Sc2CF2 (P-3m1), C vacancy by r2SCAN+rVV10 with HSE06 band edges (remark: further charges may be stable) -> N_unpaired (q = +3) 1, N_unpaired (q = +2) 0.00, N_unpaired (q = +1) 1
GaCdON (Pca21, no. 29), C atom occupying an O lattice site by r2SCAN with HSE06 band edges (remark: further charges may be stable) -> N_unpaired (q = +4) 0.00, N_unpaired (q = +2) 0.00, N_unpaired (q = -1) 1
MgSrBaSi2O7 (P21, no. 4), La atom occupying a Sr lattice site by r2SCAN with HSE06 band edges (remark: further charges may be stable) -> N_unpaired (q = +1) 0.00, N_unpaired (q = 0) 1
MoCu2Se4 (P-42m, no. 111), Cu interstitial by r2SCAN+rVV10 with HSE06 band edges -> N_unpaired (q = +1) 0.00, N_unpaired (q = 0) 1
Cd3Mg2TeS4 (I-4m2, no. 119), F atom occupying a Te lattice site by r2SCAN+rVV10 with HSE06 band edges -> N_unpaired (q = +1) 0.00, N_unpaired (q = 0) 1, N_unpaired (q = -1) 0.00
SnBaSi3O9 (P-6c2, no. 188), Cr atom occupying a Sn lattice site by r2SCAN with HSE06 band edges -> N_unpaired (q = +2) 0.00, N_unpaired (q = +1) 1, N_unpaired (q = 0) 2, N_unpaired (q = -1) 3
Al2CaSr5O8F2 (Fmm2, no. 42), Mg atom occupying an Al lattice site by r2SCAN with HSE06 band edges (remark: further charges may be stable) -> N_unpaired (q = 0) 1, N_unpaired (q = -1) 0.00
K2NiF4-type Ca2GeO4 (I4/mmm), Al on Ge's site by r2SCAN with HSE06 band edges (remark: further charges may be stable) -> N_unpaired (q = 0) 1, N_unpaired (q = -1) 0.00